When Ti incorporated on the Lu sublattice (Ti_Lu) (site 3 of 4) in Lu4Sr3O9 [R3] (substituted fraction x = 1/8) is calculated with GGA-PBEsol, the total spin moment per cell is 1 μB and the maximum spin magnetic moment on a single atom is 0.635 μB.
When Te incorporated on the Nb sublattice (Te_Nb) in ferroelectric NbLiO3 [R3c] (x_Te = 25%) is calculated with TM (remark: doubtful), the total spin moment per cell is 0.438 μB and the maximum spin magnetic moment on a single atom is 0.085 μB.
When a neutral Fr monovacancy (V_Fr) in Fr2AsCl5 [I4mm] (simulation box of 32 atoms) is calculated with r2SCAN+rVV10, the total spin moment per cell is 0.982 μB and the maximum spin magnetic moment on a single atom is 0.083 μB.
We ran DFT-LDA on Bi incorporated on the Sn sublattice (Bi_Sn) in SnSr4O6 [R-3c] (substituted fraction x = 1/4) and found that its total spin moment per cell is 0.987 μB and its maximum spin magnetic moment on a single atom is 0.150 μB.
When MnMg11B4N12 [Amm2] (dopants far apart) is calculated with GGA-PBEsol, the total spin moment per cell is 10 μB and the maximum spin magnetic moment on a single atom is 3.667 μB.
When Cr incorporated on the Ga sublattice (Cr_Ga) in zinc-blende GaN (x_Cr = 6.25%) is calculated with DD-RSH-CAM, the total spin moment per cell is 3 μB and the maximum spin magnetic moment on a single atom is 2.973 μB.
When a neutral F monovacancy (V_F) in TiMnF6 [R-3] (simulation box of 32 atoms) is calculated with r²SCAN, the total spin moment per cell is 21 μB and the maximum spin magnetic moment on a single atom is 4.389 μB.
When Fe incorporated on the Zn sublattice (Fe_Zn) (site 3 of 4) in Zn2MgO3 [Amm2] (substituted fraction x = 1/8) is calculated with r2SCAN+rVV10, the total spin moment per cell is 4.062 μB and the maximum spin magnetic moment on a single atom is 3.432 μB.
We ran N12 on Lu incorporated on the Gd sublattice (Lu_Gd) (site 1 of 3) in monoclinic Gd2O3 (substituted fraction x = 1/12) and found that its total spin moment per cell is 77 μB and its maximum spin magnetic moment on a single atom is 6.741 μB.
When Ni incorporated on the Zr sublattice (Ni_Zr) in c-Zr3N4 [I-43d] (substituted fraction x = 1/12) is calculated with HSE (remark: doubtful), the total spin moment per cell is 1.25 μB and the maximum spin magnetic moment on a single atom is 1.401 μB.
We ran r²SCAN on Pt substituting for Ni (next to 6 Cu and 6 Ni) in NiCu3Al2 [P3m1] (16.7% Pt) (remark: doubtful) and found that its total spin moment per cell is 1.071 μB and its maximum spin magnetic moment on a single atom is 0.475 μB.
We ran TASK on Sr incorporated on the Na sublattice (Sr_Na) in CrLi2NaO4 [I-42m] (substituted fraction x = 1/4) and found that its total spin moment per cell is 5 μB and its maximum spin magnetic moment on a single atom is 1.351 μB.
We ran PBEsol+U on neutral antisite Ti on the vanadium sublattice (Ti_V) in TaTiVO6 [P42nm] (simulation box of 36 atoms) and found that its total spin moment per cell is 7 μB and its maximum spin magnetic moment on a single atom is 2.194 μB.
We ran GGA-PBEsol on F incorporated on the O sublattice (F_O) in RuSrTeO6 [P312] (substituted fraction x = 1/18) and found that its total spin moment per cell is 5 μB and its maximum spin magnetic moment on a single atom is 1.086 μB.
When a neutral Zr monovacancy (V_Zr) in ZrTi2CrN4 [I4/mmm] (simulation box of 32 atoms) is calculated with r²SCAN (remark: doubtful), the total spin moment per cell is 10.26 μB.
When Br substituting for Se (next to 2 Ag, 3 Ca and 1 Y) in Ca2YAgSe4 [P2/m] (1 in 16) is calculated with r2SCAN+rVV10 (remark: doubtful: the moment doesn't fit the electron count, so bands are partly filled on this k-mesh), the total spin moment per cell is 0.535 μB and the maximum spin magnetic moment on a single atom is 0.053 μB.
We ran r²SCAN on neutral antisite As on the Al sublattice (As_Al) (site 4 of 5) in Al5In2As4Sb3 [Cm] (simulation box of 42 atoms) and found that its total spin moment per cell is 0.000 μB and its maximum spin magnetic moment on a single atom is 0.000 μB.
When Mg incorporated on the Li sublattice (Mg_Li) in VLi2GeO5 [P4/nmm] (x_Mg = 12.5%) is calculated with HLE16, the total spin moment per cell is 5.003 μB and the maximum spin magnetic moment on a single atom is 1.692 μB.
We ran GGA-PBEsol on Mn incorporated on the vanadium sublattice (Mn_V) in a sheet of VTe4 (substituted fraction x = 1/4) (remark: doubtful: the moment doesn't fit the electron count, so bands are partly filled on this k-mesh) and found that its total spin moment per cell is 2.424 μB and its maximum spin magnetic moment on a single atom is 1.101 μB.
When Fe incorporated on the Ag sublattice (Fe_Ag) (6-fold site) in Ag4TeO4S [P213] (substituted fraction x = 1/16) is calculated with PBEsol+SOC (remark: doubtful: the moment doesn't fit the electron count, so bands are partly filled on this k-mesh), the total spin moment per cell is 3.249 μB, the maximum spin magnetic moment on a single atom is 3.049 μB and the largest single-atom μ_orb (magnitude) is 0.129 μB.
We ran r2SCAN+D3(BJ)-ATM on Se incorporated on the In sublattice (Se_In) in pyrochlore-type In2Si2O7 (substituted fraction x = 1/8) (remark: doubtful: the cell isn't fully relaxed) and found that its total spin moment per cell is 1 μB and its maximum spin magnetic moment on a single atom is 0.291 μB.
We ran HLE16 on Sb incorporated on the Te sublattice (Sb_Te) (next to 3 Na, 1 Sr and 2 Th) in ThSrNa2Te4 [P2/m] (substituted fraction x = 1/16) and found that its total spin moment per cell is 1 μB and its maximum spin magnetic moment on a single atom is 0.375 μB.
When a neutral Al monovacancy (V_Al) (site 2 of 2) in WSnAl2O8 [Cm] (simulation box of 36 atoms) is calculated with EV93, the total spin moment per cell is 2.995 μB and the maximum spin magnetic moment on a single atom is 0.370 μB.
We ran r²SCAN on a neutral Ge monovacancy (V_Ge) in alpha-cristobalite GeO2 (simulation box of 24 atoms) and found that its total spin moment per cell is 4 μB and its maximum spin magnetic moment on a single atom is 0.857 μB.